DFT results

## SnSSe (Se-Sn-S from the bottom) on SnSe2 bilayer in AbC AbC stacking, stacking notation starts at the bottom, capitals mark anions, common in-plane lattice imposed on the layers
rev-vdW-DF2 results
remark: not checked against measurements
valence band maximum with respect to the top-surface vacuum level: -6.382 eV
E_CBM w.r.t. the vacuum above the top surface: -5.796 eV

## first intermediate in the aqueous cleavage of the Ge-Si bond of Ge(SiH3)(OH)2-SiH3 (a cluster model of SiGe) by water, 4 further explicit waters, in pure water, associative path; at this point: adduct
B3LYP-D4/C-PCM results
Ge–Si distance to the leaving group: 2.401 Å